- lone Pd atom on a free-standing graphene membrane with a 21.8° tilt grain boundary consisting of pentagons and heptagons, at the first-order saddle point of the penetration path: r2SCAN+rVV10 distance from the sheet's mid-plane 0.28 Å, Bader charge of Pd 0.53 e, shortest Pd-C distance 1.93 Å, deformation energy of the sheet 11.61 eV
- single He atom on a freestanding h-BN monolayer with one B vacancy, noncovalently adsorbed: r2SCAN+rVV10 distance from the sheet's mid-plane 2.90 Å, lateral distance from the defect's centre 1.25 Å, Bader charge of He 0.00 e, shortest distance from the guest He to the sheet's B 3.28 Å, shortest distance from the guest He to the sheet's N 3.32 Å, largest displacement of an atom of the sheet 0.01 Å